First-principles data

Formula; Symmetry; Case; Method; Remark; Result; observed
PtRuW2; #123; -; WC; -; ⟨vF⟩ 6.193 10⁵ m/s; -
RhSrBaGe; #160; (0001) plane strained biaxially by -2%; optB88-vdW; doubtful; ⟨vF⟩ 2.416 10⁵ m/s; -
In2CuPd; #187; -; HSE06; doubtful; ⟨vF⟩ 8.820 10⁵ m/s; -
Eu2STe; P4/mmm; +3% uniaxial strain along [100], other dimensions held; PBEsol; -; "⟨vF⟩ 0.521 10⁵ m/s; spin polarization ratio near the Fermi energy 95.49 %; largest on-site spin moment 6.593 μB; E_strain 6.025 meV atom⁻¹; uniaxial normal stress (compression negative) 2.488 GPa"; -
RhSc2Mg; #123; -; PBEsol; doubtful; ⟨vF⟩ 2.972 10⁵ m/s; -
BaLa2Ir; R-3m; -; r2SCAN+SOC; doubtful; ⟨vF⟩ 2.940 10⁵ m/s; -
AgCu; P4/mmm; +1% uniaxial strain along [100]; LAK; doubtful; ⟨vF⟩ 12.66 10⁵ m/s; -
L12 Tl3Y; -; -; LDA; -; ⟨vF⟩ 7.364 10⁵ m/s; -
Cu2Ta; #71; -; WC; -; ⟨vF⟩ 5.127 10⁵ m/s; -
LaBi; P4/mmm; at 3 GPa; TM; doubtful; ⟨vF⟩ 3.693 10⁵ m/s; -
Ga2ZnTa; #123; -; HSE06; doubtful; ⟨vF⟩ 6.495 10⁵ m/s; -
TiSe2; R-3m; +1.6% biaxial strain in the (0001) plane; LDA; -; ⟨vF⟩ 3.340 10⁵ m/s; -
CuAg2Co; #123; -; rSCAN; doubtful; "⟨vF⟩ 5.069 10⁵ m/s; spin polarization ratio near the Fermi energy -39.17 %"; -
NiAs-type scandium monotelluride; -; -1.5% equibiaxial strain in (10-10), other strain components zero; PBEsol; doubtful; ⟨vF⟩ 3.230 10⁵ m/s; -
Au3Sn; Fm-3m; -; r2SCAN; doubtful; ⟨vF⟩ 11.91 10⁵ m/s; -
B19 PtV; -; uniaxial strain ε = +3.6% along [100]; PBEsol; -; "⟨vF⟩ 3.039 10⁵ m/s; E_strain 20.50 meV atom⁻¹; uniaxial normal stress (compression negative) 12.81 GPa"; -
vanadium hemicarbide (V2C); #164; -; HSEsol; doubtful; ⟨vF⟩ 2.864 10⁵ m/s; -
Sn2Ba; #191; -; rVV10+SOC; doubtful; ⟨vF⟩ 5.575 10⁵ m/s; -
PbBaAsCl; #25; -; LDA (VWN); doubtful; ⟨vF⟩ 3.779 10⁵ m/s; -
InCuNi2; #123; -; TPSS; doubtful; ⟨vF⟩ 4.110 10⁵ m/s; -
disilver selenide (Ag2Se); #164; -; r2SCAN+rVV10; doubtful; ⟨vF⟩ 3.892 10⁵ m/s; -
Nb3Al; P4/mmm; +3% shear strain between [110] and [001]; PBEsol; doubtful; ⟨vF⟩ 3.527 10⁵ m/s; -
zirconium monotelluride (ZrTe); #187; uniaxial strain ε = +3% along [1-100]; v2-sregTM; -; ⟨vF⟩ 2.619 10⁵ m/s; -
ordered Sn0.5Ge0.5; #12; (010) plane strained biaxially by -3.6%; r2SCAN; doubtful; ⟨vF⟩ 9.922 10⁵ m/s; -
Cu3Au-type Cu3Pt; -; +3% axial strain along [110] at fixed cross-section; rVV10; doubtful; ⟨vF⟩ 5.253 10⁵ m/s; -
AuIrBa2; #160; (0001) plane strained biaxially by +2.4%; mTASK; -; ⟨vF⟩ 2.276 10⁵ m/s; -
PbHgTe2; Amm2; -; r2SCAN+rVV10; doubtful; ⟨vF⟩ 4.620 10⁵ m/s; -
palladium monosulfide (PdS); #194; (0001) plane strained biaxially by -1%; PBEsol; doubtful; ⟨vF⟩ 3.451 10⁵ m/s; -
PdMn; #123; pressurized to 6 GPa; rVV10; not the ground state; "⟨vF⟩ 5.104 10⁵ m/s; spin polarization ratio near the Fermi energy -46.86 %; largest on-site spin moment 3.904 μB"; PdMn (CuAuI type, P4/mmm) at ambient pressure: ordered moment 4.4 μB (for Mn, 298 K, neutron diffraction)
Nb2CrRu; Fm-3m; -; TM; doubtful; ⟨vF⟩ 3.817 10⁵ m/s; -
CuPd; #59; -; r2SCAN; -; "⟨vF⟩ 4.580 10⁵ m/s; polycrystalline shear modulus in the Voigt-Reuss-Hill approximation 50.05 GPa; modulus of elasticity (Hill average) 136.9 GPa; polycrystalline Poisson's ratio ν (Hill average) 0.368; polycrystalline longitudinal elastic wave velocity vl 4.752 km s⁻¹; isotropic aggregate VS 2.174 km s⁻¹"; -
InOsHf2; #123; in the Hf2FeIn lattice; LDA; doubtful; ⟨vF⟩ 3.032 10⁵ m/s; -